Calculated properties

- monoclinic β-Ga2O3 (C2/m) with 4.17% of the Ga atoms replaced by Ta (1.6×10²¹ cm⁻³), periodic array of neutral dopants, site beside 6 O, at the undoped r2SCAN lattice, site symmetry m, no spin-orbit coupling: r2SCAN (remark: not checked against measurements) Ta contribution to the conduction band minimum 4.9 %, E_c(minority spin) − E_c(majority spin) 0.055 eV